crystal & symmetry & case & method & remark & result \\
\hline
ordered Sn$_{0.5}$Ge$_{0.5}$ & P-3m1 & P dopant on a Ge site (next to 1 Ge and 3 Sn), 6.25% P & DFT-r2SCAN & - & lattice constant a 4.333 Å; unit cell dimension c 14.15 Å; average bond length at the dopant site (4 nearest neighbors) 2.592 Å; ΔV$_{atom}$/V$_{atom}$ 0.012 % \\
Sr$_{4}$BiSb & I4mm & (100) face, 7.5 Å film & PET-OMat-S (machine-learned potential) & - & surface energy per unit area 0.41 J/m² \\
hcp Li & P6$_{3}$/mmc & (0001) face, 10.0 Å film & DFT (LDA) & - & density of states within about 0.2 eV of the Fermi energy 0.527 states/eV per atom \\
TaWS4 & Cm & sheet, 1 layer & PBE+D3(BJ) & - & work function φ 5.81 eV \\
Al5InP3As3 & Cm & - & PET-OMat-S (machine-learned potential) & - & bulk modulus B 71 GPa \\
MoSeTe & Cm & neutral Te monovacancy (site 4 of 4), 24-atom cell & r²SCAN+rVV10 & - & mean radial displacement of the defect's first coordination shell (positive outward) -0.066 Å; maximum displacement of a host atom from its unrelaxed position 0.071 Å \\
InS & P6$_{3}$/mmc & nanosheet, 1 layer & r²SCAN+rVV10 & - & direction-averaged hole mass m$_{h}$ (harmonic mean) 4.036 mₑ \\
L12 Ni$_{3}$Fe & Pm-3m & (111) face, 4.1 Å film & DFT-PBE & - & surface energy per unit area 1.99 J/m² \\
MgAg & R-3m & (11-20) surface, 6.0 Å film & PET-OMat-S (machine-learned potential) & - & surface energy per unit area 0.75 J/m² \\
In2AlGa3N6 & Cm & - & PET-OMat-S+D3(BJ) (machine-learned potential) & - & V/N 12.6 Å3/atom \\
Mo4S5Se3 & P3m1 & W substituting for Mo (site 1 of 4), 1 in 12 & DFT (LDA) & doubtful: it includes the strain energy of another functional's geometry & substitution energy 0.27 eV \\
ordered Cd$_{0.5}$Hg$_{0.5}$S & Pca2$_{1}$ & (100) face, 7.2 Å film & DFT-r2SCAN & - & surface energy per unit area 0.28 J/m² \\
Au$_{3}$Cd$_{2}$ & C2/m & (001) face, 4.7 Å film & DFT-PBEsol & - & surface energy per unit area 0.90 J/m² \\
C & - & P substitutional in a sheet, 1 in 32 & DFT-PBEsol & - & CBM depth below vacuum 4.30 eV \\
CoAgSn$_{2}$ & Pmn2$_{1}$ & (100) face, 5.8 Å film & DFT-PBE & doubtful: it includes the strain energy of another functional's geometry & surface energy per unit area 0.76 J/m² \\
LuSc$_{2}$N$_{3}$ & Immm & (010) face, 9.2 Å film & DFT-PBE & - & ionization potential 3.35 eV \\
SnSi$_{5}$ & P3m1 & - & HSE06@PBE & doubtful: the step to a band edge, which was taken from another method's bands, may not hold here & computed E$_{gap}$ 0.60 eV \\
alpha-GaN & - & (10-10) face, 11.0 Å film & DFT-PBE & doubtful: it includes the strain energy of another functional's geometry & surface energy per unit area 1.80 J/m² \\
TaWTe$_{4}$ & P-6m2 & neutral Ta monovacancy, 24-atom cell & rev-vdW-DF2 & doubtful & density of states within about 0.4 eV of the Fermi energy 0.305 states/eV per atom \\
TaNbN & P3m1 & (11-20) face, 6.2 Å film & DFT-PBEsol & - & work function φ 3.68 eV \\
rutile IrO$_{2}$ & - & neutral Ir monovacancy, 24-atom cell & vdW-DF-cx & - & density of states within about 0.4 eV of the Fermi energy 0.545 states/eV per atom \\
TaSSe & P2$_{1}$/m & nanosheet, 2 layers & rev-vdW-DF2 & - & density of states within about 0.2 eV of the Fermi energy 0.483 states/eV per atom \\
ordered Mg$_{0.6}$Zn$_{0.4}$O & R-3m & N dopant on an O site (site 1 of 3), 1 in 20 & DFT-PBE & - & M$_{tot}$ per cell 1 μ_B; maximum atom-resolved spin moment 0.442 μ_B \\
L21 Ni$_{2}$MnIn & - & (110) face, 8.4 Å film & RPBE & - & density of states within about 0.2 eV of the Fermi energy 0.661 states/eV per atom; spin polarisation in the vicinity of the Fermi level -19.91 %; maximum atom-resolved spin moment 3.988 μ_B \\